{"formula": "a bilayer of ZrSSe (S-Zr-Se from the bottom) on ZrS2 in AbC BcA stacking", "case": "sites lettered from the bottom, anions in capitals, strained to a common lattice", "xc": "r²SCAN+rVV10", "remark": "not checked against measurements", "interlayer sliding energy measured from the AbC AbC registry [meV per unit cell]": 21.61, "vertical separation between the closest atomic planes of neighboring layers [Å]": 3.130, "out-of-plane potential difference (top minus bottom, in vacuum) [mV]": -54.3, "in-plane rigid-layer mode frequency [cm-1]": 12.2, "interlayer breathing mode frequency in the rigid-layer approximation [cm-1]": 35.3, "electron transfer from the bottom layer to the top layer [×10¹² cm⁻²]": -0.09}
{"formula": "parallel bilayer of CdI2-type CaBr2 midway between AbC AbC and AbC BcA stacking", "case": "sites lettered from the bottom, anions in capitals", "xc": "optB86b-vdW", "remark": "not checked against measurements; sensitive to the choice of valence shells", "interlayer sliding energy measured from the AbC AbC registry [meV per unit cell]": 14.85, "vertical separation between the closest atomic planes of neighboring layers [Å]": 3.273}
{"formula": "a parallel bilayer of CdCl2 on HfSe2 with its upper layer shifted 7/12 of the cell's long diagonal from AbC CaB stacking", "case": "sites lettered from the bottom, anions in capitals, strained to a common lattice, AbC AbC is at 1/3", "xc": "r²SCAN+rVV10", "remark": "not checked against measurements", "interlayer sliding energy measured from the AbC AbC registry [meV per unit cell]": 12.52, "vertical separation between the closest atomic planes of neighboring layers [Å]": 3.203, "out-of-plane potential difference (top minus bottom, in vacuum) [mV]": 33.2}
{"formula": "parallel MgBr2 on HfSe2 bilayer at the 50% point between AbC AbC and AbC BcA stacking", "case": "sites lettered from the bottom, anions in capitals, strained to a common lattice", "xc": "LDA", "remark": "not checked against measurements", "interlayer sliding energy measured from the AbC AbC registry [meV per unit cell]": 18.18, "vertical separation between the closest atomic planes of neighboring layers [Å]": 3.203, "out-of-plane potential difference (top minus bottom, in vacuum) [mV]": 127.0}
{"formula": "a bilayer of ZrSSe (S-Zr-Se from the bottom) on PtSe2 with its upper layer shifted 1/6 of the cell's long diagonal from AbC CaB stacking", "case": "sites lettered from the bottom, anions in capitals, strained to a common lattice, AbC AbC is at 1/3", "xc": "r²SCAN+rVV10", "remark": "not checked against measurements", "interlayer sliding energy measured from the AbC AbC registry [meV per unit cell]": 56.72, "vertical separation between the closest atomic planes of neighboring layers [Å]": 3.397, "out-of-plane potential difference (top minus bottom, in vacuum) [mV]": -129.8}
{"formula": "bilayer of BiTeBr (Te-Bi-Br from the bottom) in AbC CaB stacking", "case": "sites lettered from the bottom, anions in capitals", "xc": "HSE06-D3(BJ) on r²SCAN+rVV10 geometries", "remark": "not checked against measurements; sensitive to the layer spacing, which this method didn't relax", "interlayer sliding energy measured from the AbC AbC registry [meV per unit cell]": 143.50}
{"formula": "AbC BcA-stacked parallel bilayer of CdI2-structured ZnBr2 on SnS2", "case": "sites lettered from the bottom, anions in capitals, strained to a common lattice", "xc": "r²SCAN+rVV10", "remark": "not checked against measurements", "interlayer sliding energy measured from the AbC AbC registry [meV per unit cell]": 2.87, "vertical separation between the closest atomic planes of neighboring layers [Å]": 3.221, "out-of-plane potential difference (top minus bottom, in vacuum) [mV]": 81.5, "in-plane rigid-layer mode frequency [cm-1]": 14.7, "interlayer breathing mode frequency in the rigid-layer approximation [cm-1]": 30.2, "electron transfer from the bottom layer to the top layer [×10¹² cm⁻²]": -2.47}
{"formula": "HfSSe-on-ZrS2 bilayer, AbC BcA stacked, with the HfSSe layer ordered S-Hf-Se upward", "case": "sites lettered from the bottom, anions in capitals, strained to a common lattice", "xc": "optB86b-vdW", "remark": "not checked against measurements; sensitive to the choice of valence shells", "interlayer sliding energy measured from the AbC AbC registry [meV per unit cell]": 26.36, "vertical separation between the closest atomic planes of neighboring layers [Å]": 3.085}
{"formula": "a bilayer of SnSSe (Se-Sn-S from the bottom) on ZrS2 in AbC BcA stacking", "case": "sites lettered from the bottom, anions in capitals, strained to a common lattice", "xc": "r²SCAN+rVV10", "remark": "not checked against measurements", "interlayer sliding energy measured from the AbC AbC registry [meV per unit cell]": 12.60, "vertical separation between the closest atomic planes of neighboring layers [Å]": 3.178, "out-of-plane potential difference (top minus bottom, in vacuum) [mV]": -324.7, "in-plane rigid-layer mode frequency [cm-1]": 13.4, "interlayer breathing mode frequency in the rigid-layer approximation [cm-1]": 33.0, "electron transfer from the bottom layer to the top layer [×10¹² cm⁻²]": 0.42}
{"formula": "a bilayer of PtSSe (Se-Pt-S from the bottom) on PtSSe (S-Pt-Se from the bottom) in AbC BcA stacking", "case": "sites lettered from the bottom, anions in capitals", "xc": "LDA", "remark": "not checked against measurements", "interlayer sliding energy measured from the AbC AbC registry [meV per unit cell]": 38.29, "vertical separation between the closest atomic planes of neighboring layers [Å]": 3.007, "in-plane rigid-layer mode frequency [cm-1]": 13.4, "interlayer breathing mode frequency in the rigid-layer approximation [cm-1]": 28.5}
{"formula": "bilayer of SnSSe (S-Sn-Se from the bottom) in AbC CaB stacking", "case": "sites lettered from the bottom, anions in capitals", "xc": "HSE06-D3(BJ) on r²SCAN+rVV10 geometries", "remark": "not checked against measurements; sensitive to the layer spacing, which this method didn't relax", "interlayer sliding energy measured from the AbC AbC registry [meV per unit cell]": 126.51}
{"formula": "SnSSe-on-SnS2 bilayer, AbC BcA stacked, with the SnSSe layer ordered S-Sn-Se upward", "case": "sites lettered from the bottom, anions in capitals, strained to a common lattice", "xc": "optB86b-vdW", "remark": "not checked against measurements; sensitive to the choice of valence shells", "interlayer sliding energy measured from the AbC AbC registry [meV per unit cell]": 19.79, "vertical separation between the closest atomic planes of neighboring layers [Å]": 3.022}